1. Sr2Mn4Si3Ge (Amm2, #38), at 8 GPa: PBEsol+DMFT calculated VBM–CBM gap 0.00 eV
2. LaIrSn2 (Cmcm, #63), on the lattice of LaIrGa2: HISS calculated VBM–CBM gap 0.00 eV